Calculated properties

| Formula | Theory | Result |
|---|---|---|
| hexagonal Ta₅N₆(0001) deposited on cubic TiW(111) [bcc (111)] | r2SCAN+rVV10 | work of separation 4.80 J/m²; shortest distance across 2.06 Å; contact potential 0.635 eV |
| orthorhombic cobalt sulfarsenide (010) on cubic aluminum phosphide (110), coincidence cell 2 | r2SCAN+rVV10 with HSE06 band edges | valence offset (film less substrate) 0.283 eV; conduction offset (film less substrate) -0.197 eV |